Simulation summary

formula, space group, method, result
C₁₆H₂₃N₃O₆, P1, r²SCAN+rVV10, "electrons per atom (filled shells, N 2p) 3.5; band centre from the valence band top (filled shells, N 2p) -5.53 eV"
Sc₃NiAl₂C, Fd-3m, r²SCAN, "electrons per atom (filled shells, Sc 3d) 1.8; band centre from the Fermi level (filled shells, Sc 3d) -1.97 eV; electrons per atom (filled shells, Ni 3d) 8.9; band centre from the Fermi level (filled shells, Ni 3d) -1.90 eV; electrons per atom (filled shells, Al 3p) 2.6; band centre from the Fermi level (filled shells, Al 3p) -2.72 eV"
CrPaCl6, C2/m, r²SCAN+U+rVV10, "electrons per atom (filled shells, Cr 3d) 4.6; band centre from the valence band top (filled shells, Cr 3d) -2.75 eV; electrons per atom (filled shells, Pa 6d) 2.1; electrons per atom (filled shells, Pa 5f) 1.8; band centre from the valence band top (filled shells, Pa 5f) -1.51 eV; electrons per atom (filled shells, Cl 3p) 5.3"
Y2NiSn6, Cmmm, r²SCAN, "electrons per atom (filled shells, Sn 5p) 2.7; band centre from the Fermi level (filled shells, Sn 5p) -3.03 eV"
Pd₃ZnIn₂, P4/mmm, r²SCAN, "electrons per atom (filled shells, Pd 4d) 9.4; band centre from the Fermi level (filled shells, Pd 4d) -3.30 eV; electrons per atom (filled shells, Zn 3d) 10; band centre from the Fermi level (filled shells, Zn 3d) -7.44 eV; electrons per atom (filled shells, In 5s) 1.0; band centre from the Fermi level (filled shells, In 5s) -6.82 eV"
Ta₃AsP₆O₂₄, R3, r²SCAN, "electrons per atom (filled shells, Ta 5d) 2.3; band centre from the valence band top (filled shells, Ta 5d) -5.88 eV; electrons per atom (filled shells, As 4s) 1.8; band centre from the valence band top (filled shells, As 4s) -7.10 eV; electrons per atom (filled shells, As 4p) 1.4; band centre from the valence band top (filled shells, As 4p) -6.26 eV"
Co₂NbGa, P6₃/mmc, r²SCAN, "electrons per atom (filled shells, Ga 4p) 2.6; band centre from the Fermi level (filled shells, Ga 4p) -3.28 eV"
Y2Fe2Ni15, R-3m, r²SCAN, "electrons per atom (filled shells, Y 4d) 2.3; band centre from the Fermi level (filled shells, Y 4d) -2.87 eV; electrons per atom (filled shells, Fe 3d) 6.6; band centre from the Fermi level (filled shells, Fe 3d) -3.27 eV; electrons per atom (filled shells, Ni 3d) 8.8; band centre from the Fermi level (filled shells, Ni 3d) -2.19 eV"